Task: estimate the r2SCAN meta-GGA result for Rh<sub>2</sub>FeSc (P4/mmm).
Answer: formation energy -0.62 eV per atom